Compound	Space group	Functional	Remark	Formation enthalpy [eV per atom]
trigonal GaAl2PBi2	P3m1	DFT-HSE06	doubtful: it includes the strain energy of another functional's geometry	-0.09